{"compound": "GaN (gallium nitride)", "system": "Al_Ga–B_Ga, charge +1, Cs symmetry, local vibrational mode: the 2nd highest of 10 found about its light atoms", "method": "DFT-r2SCAN", "remark": "further local modes may be missing", "isotope shift of the harmonic wavenumber (¹⁰B in place of ¹¹B at the defect's B) [cm-1]": 29.8}
{"compound": "AlN (aluminum nitride)", "system": "Si_Al–v_Al, charge 0, spin 1, about C1 symmetry, nucleus: N with 3 Al at 1.86 to 1.89 Å, 3.51 Å from the atom with the most spin", "method": "r2SCAN on HSE06 geometries", "remark": "in a test radical the isotropic part was over 25% off the all-electron value", "isotropic ¹⁴N hyperfine coupling a [MHz]": 25.0, "axial ¹⁴N hyperfine coupling b (A∥ = a + 2b) [MHz]": 17.4}
{"compound": "clean, distorted cubic TaN(100) surface", "system": "C atom (bonded to 3 H and C; one of 3 alike) of intact adsorbed AlEt3, adsorbate coverage of 0.65 per nm²", "method": "r2SCAN ΔSCF on r2SCAN+rVV10 geometries", "remark": "not checked against measurements; the thin slab distorts; the surface is metastable, as it has a lower form; the slab is probably too thin, so it may be 0.4 eV off", "core-level C 1s binding-energy shift (relative to C bonded to 3 H and C in gaseous AlEt3, after adding the adsorbate-free surface's work function) [eV]": -1.43, "initial-state part of the C 1s shift (relative to C bonded to 3 H and C in gaseous AlEt3, after adding the adsorbate-free surface's work function) [eV]": 0.69, "final-state (screening) part of the C 1s shift (relative to C bonded to 3 H and C in gaseous AlEt3, after adding the adsorbate-free surface's work function) [eV]": -2.12}
{"compound": "α-Al2O3", "space_group": "R-3c", "system": "Ca on Al's site next to Cl on O's site, charge +1, spin 1/2, about C1 symmetry, nucleus: O with 3 Al at 1.85 to 1.94 Å, 1 Ca at 2.09 Å and 1 O at 2.09 Å, 2.09 Å from the atom with the most spin", "method": "DFT-HSE06", "principal ¹⁷O hyperfine value (smallest in size) [MHz]": -13.6, "principal ¹⁷O hyperfine value (middle in size) [MHz]": -14.2, "principal ¹⁷O hyperfine value (largest in size) [MHz]": -217, "core-polarization part of the isotropic ¹⁷O hyperfine coupling [MHz]": 56.1}